Simulation summary

| Crystal | Space group | Functional | Compression modulus [GPa] |
|---|---|---|---|
| Ta₂Au₉Ni | P4/mmm | SevenNet-0 (machine-learned potential) | 157 |
| TaPd4Au3 | I4/mmm | PET-OMat-S (machine-learned potential) | 159 |
| KUF₆ | R3̄ | DFT (PBEsol) | 14 |
| Zn₂SeO | P4̄m2 | DFT (PBEsol) | 94 |
| HfV5Cr2 | I4/mmm | SevenNet-l3i5 (machine-learned potential) | 177 |
| SrScIr₂Ga₂ | P3̄m1 | DFT (PBEsol) | 87 |
| Cu₂NiSiSe₄ | Pmn2₁ | MACE-MPA-0 (machine-learned potential) | 65 |
| HfTa₂W₈ | C2/m | DFT (r2SCAN) | 267 |
| ScRh₄Ga₃ | R3̄m | MACE-MPA-0 (machine-learned potential) | 181 |
| NiZnAs | F4̄3m | PET-OMat-S (machine-learned potential) | 110 |
| NaNbS₂ | P6̄m2 | DFT (PBEsol) | 82 |
| Mg₂Sc₂O₅ | P6₃/mmc | rigid-ion Morse (force field) | 154 |